Computed values

According to HSE12s, a (010) film of ZnBeSe2 (≈8-Å-thick layer, film plane {110} in the underlying cubic frame) has a calculated energy band gap of 3.54 eV.
At the BEEF-vdW level, SnGe3Si10 in #160 shows a N(E) within ~0.4 eV of E_F of 0.086 states/eV per atom.
According to vdW-DF3-opt2, a neutral cadmium antisite on the mercury site (site 2 of 2) in Zn3Hg2Cd2Te7 in #8 (pure-element reservoirs, 42-atom supercell) (remark: doubtful: it includes the strain energy of another functional's geometry) has an energy of formation of -0.64 eV.
According to DFT-r2SCAN, a neutral vacancy on the platinum sublattice in PtZrSi in #186 (36-atom supercell) has a N(E) within ~0.4 eV of E_F of 0.239 states/eV per atom.
According to DFT-r2SCAN, substitutional mercury on the zinc site in AlZn2Sr4Si5 in #187 (substitution level 1/6) (remark: doubtful: the cells may differ in a second way, such as a distortion that only some of them made, so their differences needn't come from the stated change) has a N(E) within ~0.4 eV of E_F of 0.349 states/eV per atom.
At the DFT-PBEsol level, CdSr2PAs in #36 shows a hole effective mass m_h* harmonically averaged over directions of 0.285 m_0, a VRH shear modulus G of 28.96 GPa, a VRH Young's modulus of 72.02 GPa, a Poisson's ratio from the Hill-averaged bulk and shear moduli of 0.243 and a speed of sound (longitudinal, polycrystalline) of 4.203 km/s.
At the optB88-vdW level, Ti6O in #12 shows a N(E) within ~0.4 eV of E_F of 0.946 states/eV per atom.
According to DFT-PBEsol, Sn substituting for In (next to 2 As and 2 P) in In5P2As2Sb in Cm (1 in 15) has a substitutional energy of 0.88 eV.
According to PET-OMat-S (machine-learned potential), BaSrRhH5 in Imm2 has a V/N of 15.3 Å³ per atom.
According to EAM (force field), the W3Ta2(001) surface in #123 (8.0 Å thick film) has a surface formation energy of 2.90 J/m2.
According to rVV10, substitutional cadmium on the sulfur site (site 3 of 3) in hafnium trisulfide (HfS3) in #11 (substitution level 1/24) (remark: doubtful: the moment doesn't fit the electron count, so bands are partly filled on this k-mesh) has a calculated occupied-unoccupied gap of 0.000 eV.
According to DFT-HSE06, the HfCuP2(101) surface in #129 (9.9 Å thick film) (remark: doubtful: it includes the strain energy of another functional's geometry) has a surface formation energy of 1.37 J/m2.